TaNbW4 in P-3m1, (11-20) surface, 6.8 Å film by DFT-HSE06 => mean density of states in a window of roughly ±0.2 eV centred on EF 0.615 states/eV per atom
Fe₃CoNi₆ (010) in P2₁/m, slab thickness = 6.0 Å by r2SCAN+rVV10 (remark: doubtful: it includes the strain energy of another functional's geometry) => surface energy per unit area 2.50 J/m2
Sc₃Zr₃MnBiSb in P6̄ by DFT-r2SCAN => V/N 23.1 A^3/atom
K₂AgCuTe₂ in P6̄m2, substitutional Hg on the Ag site (Hg_Ag), 1 in every 4 substituted by DFT-r2SCAN => calculated electronic gap between occupied and empty levels 0.000 eV, calculated max. energy gap near EF 0.201 eV
HfTaCN (112̄0) in P3m1, slab thickness = 4.6 Å by DFT-r2SCAN => surface energy per unit area 3.20 J/m2
Ag₂SnSSe₂ in Cm, substitutional Mg on the Ag site (Mg_Ag), 1 in every 12 substituted by DFT-r2SCAN (remark: doubtful) => energy of substitution -1.87 eV
LaRuSi₂ in P2₁/m, substitutional Pd on the Ru site (Pd_Ru), 1 in every 8 substituted by DFT-r2SCAN => energy of substitution 0.02 eV
BaLaSr₂Zn in Cmcm by DFT-PBEsol => ΔEf -0.01 eV atom⁻¹
YTi₂Ni₉ in R3̄m by DFT-PBEsol => V/N 12.5 A^3/atom
In₇NP₆ in Cm, substitutional Si on the In site (Si_In) (site 3 of 7), 1 in every 21 substituted by r2SCAN+SOC (remark: doubtful: it includes the strain energy of another functional's geometry) => energy of substitution 0.76 eV
CdZn₅Se₄Te₂ in Cm by ωB97X => calculated max. energy gap near EF 6.087 eV, calculated electronic gap between occupied and empty levels 6.087 eV
MnFeB₂ (010) in Amm2, slab thickness = 5.8 Å by HISS => total magnetic moment per atom 1.50 μB per atom
MgN6 in Fddd by DFT-PBEsol (remark: doubtful: it relaxed to a cell whose proportions differ from the given one's by over 8%) => average electron effective mass 3.01 mₑ
CoPdAs6 in C2/m, (100) surface, 8.4 Å film by DFT-PBEsol => avg. NN distance rNN 2.353 Å, distance between the top and bottom atomic planes of the slab 7.176 Å, shortest nearest-neighbor distance 2.295 Å
LaNi₄B in P6/mmm, substitutional C on the B site (C_B), 1 in every 6 substituted by DFT-r2SCAN => mean density of states in a window of roughly ±0.4 eV centred on EF 0.564 states/eV per atom
Sc3SiSe in P21/m, (100) surface, 14.9 Å film by HSE12 => vacuum work function 2.92 eV